Calculated properties

| Crystal | Symmetry | System | Functional | Remark | Result |
|---|---|---|---|---|---|
| amorphous SiO₂ with 4.1 OH/nm² | - | band of the Si-O stretch of O bonded to Hf and Si (mixed with the symmetric Hf-O stretch of O bonded to Hf and Si; motion of the slab's own bonds; the higher in wavenumber of 2 such; one mode per cell) at the reacting site before the step (O)2HfCl2* + H2O → (O)2HfCl(OH)* + HCl (earlier: HfCl4 binds at O-H and loses Cl as HCl, then the grafted group loses Cl as HCl to another O-H), slab model with a cell area of 1.5 nm² | r2SCAN+rVV10 | one small patch, and a learned potential made the glass | d_avg of the bonds involved in the stretching mode 1.597 angstrom; Cartesian interatomic force constant along the bond 27.8 eV/Å²; band composition (share of the assigned motion) 57 % |
| rhodium aluminide | Pm3̄m, cubic | Bi replacing Al, Δμ_i ≤ 0 and vacancy E_f ≥ 0 as the only bounds on the rich limits, no limits from other compounds | DFT (r2SCAN) | not checked against measurements | dissolution energy of Bi from bulk Bi (Rh-rich) 3.12 eV; dissolution energy of Bi from bulk Bi (Al-rich) 4.90 eV |
| Hf–O bond cleavage in Hf(OH)₃-OHf(OH)₃ (HfO₂ cluster model) by HF₂⁻ and NH₄⁺ in aqueous solution | - | 3 extra explicit H2O, [preassociated etchant] = 1 M, via initial coordination of the entering group to the metal | r2SCAN-D4/SMD//B3LYP-D4 | this method missed its lab check; includes the metal's uptake of water; the metal may hold too few waters; forms with a further bridge, which can be much lower, were left out | reactant-complex free energy at 25 °C, referenced to the free reactants -93.7 kJ mol⁻¹; relative Gibbs energy of intermediate 1 (bond intact, new group other than H2O on the metal center, 25 °C, separated reactants = 0) -160.4 kJ mol⁻¹; free energy of the second transition state (formation of the Hf–F bond) relative to the isolated reactants at 25 °C -119.0 kJ mol⁻¹; Gibbs free energy of the second intermediate (bond intact, new non-water ligand on the metal) relative to the separated reactants at 25 °C -172.7 kJ mol⁻¹; G_rel of the 3rd TS (Hf-O bond-breaking step, T = 25 °C, zero at isolated reactants) -125.8 kJ mol⁻¹; relative free energy of the product complex (PC) at 25 °C, with the sum of the isolated reactants set to zero -157.5 kJ mol⁻¹ |
| Mo–O bond cleavage in MoO₂(OH)-OMoO₂OH (MoO₃ cluster model) by HO₂⁻ in aqueous solution with the anion's O–O bond left intact | - | 3 extra explicit H2O, [etchant] = 1 M, incoming ligand coordinates to the metal first | r2SCAN-D4/SMD//B3LYP-D4 | this method missed its lab check; the change with temperature is unreliable; the metal has fewer neighbors than in many solids, so may react far more easily than its film; the metal may hold too few waters; ωB97M-V's barriers on metals are below measured ones; forms with a further bridge, which can be much lower, were left out | log10(k_Eyring/s⁻¹) per bond at 80 °C with 1 mol/L etchant 3.6 |
| monoclinic (P21/c) Hf₀.₅Zr₀.₅O₂ with Sc on 3.12% of cation sites and F on 1.56% of anion sites | - | no applied stress, one SQS realization with cell contents Zr₁₆Hf₁₅ScO₆₃F | DFT (r2SCAN) | - | ⟨ε^S⟩, static relative permittivity 18.7; lowest eigenvalue of the clamped static dielectric tensor 15.5; intermediate principal low-frequency dielectric constant at constant strain, ionic plus electronic 19.4; maximum principal value of the clamped static dielectric tensor (constant strain) 21.0 |
| non-crystalline Si₂N₂O with functional groups at areal densities of 1.7 nm⁻² (NH₂), 3.4 nm⁻² (OH) and 3.4 nm⁻² (NH) | - | etch step (*NH)2(*O)Si(OH) + HF(g) + H2O(g) → (*NH)2SiF(OH) + *OH + H2O(g) (HF breaking the Si-O back bond, with H2O as the proton's relay), Si site with initial bond lengths Si-O 1.62, 1.66 Å and Si-N 1.70, 1.73 Å, breaking the 1.66 Å bond, 1.18 nm² cell | transition-state theory on RPBE//r2SCAN+rVV10 | r2SCAN+rVV10 missed its lab check on barriers; a lower path may exist; its edge-sharing tetrahedra may be unusually reactive; one patch of a glass that a learned potential made; one site of one small amorphous model; the surface is metastable, as it has a lower form | log10 of the rate constant in s⁻¹ for passage from the adsorbed state through the TS at 25 °C -36.4; log10 of the rate constant in s⁻¹ for passage from the adsorbed state through the TS at 250 °C -15.8; log10 of the rate constant in s⁻¹ for passage from the adsorbed state through the TS at 600 °C -4.9 |
| the aqueous cleavage of the Ge-Si bond of GeH2(OH)-SiH3 (a cluster model of SiGe) by HF with H3O⁺ | - | 3 further explicit waters, etchant at 1 mol/L, its parts already together, an alternative to the lowest path found, associative path | r2SCAN-D4/SMD//B3LYP-D4 | this method missed its lab check; ωB97M-V's barriers for Ge and SiGe are far above those from measured etch rates | Gibbs free energy barrier at 25 °C (largest rise from the reactants or any preceding minimum) 165.1 kJ mol⁻¹ |
| wurtzite gallium nitride | P6₃mc, hexagonal | Sc–Li complex (Sc_Ga–Li_Ga), spin-polarized, total moment 3 μB at charge state +1 and 2 μB at charge state 0 | HISS | the same atoms are lower as another defect; the spin is unsure; from an extrapolated curve; such barriers missed their lab check, and real ones can be far lower | classical e⁻ capture barrier (CCD curve crossing, q_initial = +1) 2.05 eV |
| fluorine interstitial (F_i) in a-In-Ga-Zn-O with In:Ga:Zn = 3:1:2 | - | - | DFT (r2SCAN) | a learned potential made the glass; not checked against measurements; a lower hop is often missed; one hop doesn't show how mobile it is | SD of the lowest hop barrier over sites, F hopping at charge -1 0.45 eV |
| amorphous In-Ga-Zn oxide (In:Ga:Zn = 1:3:6) | - | In atom (bonded to 5 O at 2.08 to 2.36 Å), defect-free, quenched sample 6 | r2SCAN with semicore states | such values missed their lab check, which had only other elements; a learned potential made the glass | ¹¹⁵In NQCC (C_Q) 297 MHz |
| amorphous In-Ga-Zn oxide (In:Ga:Zn = 1:4:1) | - | O atom (bonded to 2 Ga and 1 Zn at 1.80 to 1.98 Å), defect-free, quenched sample 3 | r2SCAN with semicore states | such values missed their lab check; a learned potential made the glass | electric quadrupole coupling constant C_Q of the O-17 nucleus -4.89 MHz |
| paired Nb_W and P_Se substitutionals at adjacent sites in free-standing monolayer 2H-WSe₂ | - | - | rev-vdW-DF2 | such values missed their lab check | E(-2/-1) - E_VBM 1.42 eV; E_CBM - E(-2/-1) 0.18 eV; absolute (-1/-2) transition level (vacuum level = 0) -3.90 eV |
| amorphous In-Zn oxide (In:Zn = 1:2) | - | Zn atom (bonded to 4 O and 1 H; to 4 O without the defect; 2.13 Å from the defect) at an O vacancy holding one H (charge +1; as H on metal; the missing O was bonded to 2 In and 2 Zn; nearest metals Zn at 2.0 Å, In at 2.1 Å, Zn at 2.1 Å, In at 2.5 Å and Zn at 2.9 Å) | DFT (r2SCAN) | not checked against measurements; a learned potential made the glass; without the cell's charged background, about 0.2 eV higher per unit of positive charge; with the core hole its sign may differ | Zn 1s BE shift (initial state only) vs. mean Zn BE of the defect-free film 0.14 eV; change in the atom's initial-state Zn 1s binding energy on introducing the defect 0.35 eV |
| ligand redistribution SnH(CH₃)₃(g) + AlH₃(g) → SnH₂(CH₃)₂(g) + AlH₂(CH₃)(g) | - | - | transition-state theory with Eckart tunneling on PBE0-D3(BJ)//ωB97X-D3(BJ) | not checked against measurements | log10 k at 100 °C (high-pressure limit, k in cm³ molecule⁻¹ s⁻¹) -16.0; log10 k at 200 °C (high-pressure limit, k in cm³ molecule⁻¹ s⁻¹) -15.5; log10 k at 300 °C (high-pressure limit, k in cm³ molecule⁻¹ s⁻¹) -15.2; log10 k at 400 °C (high-pressure limit, k in cm³ molecule⁻¹ s⁻¹) -14.9 |
| β-phase Si₃N₄(0001) with mixed surface termination, 6.0 NH₂ plus 6.0 NH per nm² | - | etch step (*N)SiF3 + HCl(g) + H2O(g) → *NH + H2O(g) + SiClF3(g) (HCl breaking the last Si-N back bond, with H2O as the proton's relay; once the site has reacted with 2 HF; the site also has a dative bond), in-plane supercell area: 1.50 nm2 | RPBE//r2SCAN+rVV10 | r2SCAN+rVV10 missed its lab check on barriers; a higher saddle may lie on the way; other bonds change too; the by-product is still bonded; the reference surface relaxed to a lower form; the saddle covers only a later part of the step; the saddle covers only part of the step | barrier for the reverse step, starting from the adsorbed products 1.22 eV |
| Ru(0001), with a quarter layer of O in hcp hollows (2×2) | - | C atom (in C9H15Pt; bonded to H, 2 C and Pt; one of 4 alike) of the adsorbed product of the step Pt(MeCp)Me3 → C9H15Pt* + H* (Pt(MeCp)Me3 dissociates at a C-H bond of the ring's methyl), coverage 0.99 per nm² | r2SCAN ΔSCF on r2SCAN+rVV10 geometries | not checked against measurements; the product may have lower forms | core-level C 1s binding-energy shift (relative to C bonded to H, 2 C and Pt in gaseous Pt(MeCp)Me3, C-C 1.43 Å, C-Pt 2.33 Å, after adding the adsorbate-free surface's work function) -0.22 eV; initial-state part of the C 1s shift (relative to C bonded to H, 2 C and Pt in gaseous Pt(MeCp)Me3, C-C 1.43 Å, C-Pt 2.33 Å, after adding the adsorbate-free surface's work function) 1.50 eV; final-state (screening) part of the C 1s shift (relative to C bonded to H, 2 C and Pt in gaseous Pt(MeCp)Me3, C-C 1.43 Å, C-Pt 2.33 Å, after adding the adsorbate-free surface's work function) -1.72 eV |